First-principles data

With GGA-PBEsol, we obtain for Al₃Cu₁₂Ti (#42) a formation energy from the elements of -0.18 eV per atom. Calculations on Bi₂S₂Te (#160) with DFT-LDA yield a hole effective mass (harmonic mean over directions) of 0.386 m0. Calculations on a neutral Pd vacancy (6-fold site) in Pd7ZnAs2Te2 (I4/mmm) (24-atom cell) with r²SCAN+rVV10 yield a N(E) within ~0.4 eV of EF of 0.472 states/eV per atom. Calculations on the (0 1 0) face of SSe₂Zn₃ (#9) (11.8-Å-thick slab) with r²SCAN yield a surface energy per unit area of 0.48 J/m². Calculations on the (10-10) face of Bi₂PdY₆ (#189) (7.2-Å-thick slab) with HSE12s yield an E_vac − EF of 3.05 eV. With HSE, we obtain for the (1 1 0) face of Au₄Sc₅Zr (#123) (7.0-Å-thick slab) a theoretical E_gap of 0.00 eV. Calculations on the (11-20) face of BaCa₂In₂Mg₂ (#166) (10.2-Å-thick slab) with r²SCAN yield a theoretical E_gap of 0.00 eV. With GGA-PBEsol, we obtain for the (11-20) face of Ba₂PtSi (#160) (8.6-Å-thick slab) a surface energy per unit area of 0.61 J/m².